DFT results

Q: What does r²SCAN + transition-state theory give for H interstitial in 1:3:2 (In:Ga:Zn) amorphous In-Ga-Zn oxide (N = 168 atoms, sample 1) (remark: a learned potential made the glass; the activation energy is too high, to judge by measurements)?
A: The log10 of the diffusivity's Arrhenius prefactor in cm²/s (charge +1, 100 to 400 °C) is -1.5.

Q: What does HSE06 + transition-state theory with r²SCAN prefactors give for interstitial H in amorphous In-Ga-Zn oxide (In:Ga:Zn = 3:1:1) (168-atom sample no. 5) (remark: a learned potential made the glass; the activation energy is too high, to judge by measurements)?
A: The log10 of the diffusivity's Arrhenius prefactor in cm²/s (charge +1, 100 to 400 °C) is -1.1.